Simulation summary

Task: estimate the VASP (HSE06) and PyCCE result for the NV⁻ centre with a double Ge cap in 3C-SiC strained by (0, +0.6, 0)% at a ¹³C abundance of 0.9% and a ²⁹Si abundance of 4.7%.
Answer: nuclear memories per centre 0.540, Ramsey time T2* 2.47 µs and Hahn-echo time T2 1.44 ms

Q: What does r²SCAN hyperfine tensors give for the negatively charged NV center in diamond at a strain of (−1%, −1%, 0%) and a ¹³C abundance of 2.4%?
A: The nuclear memories per centre is 0.940.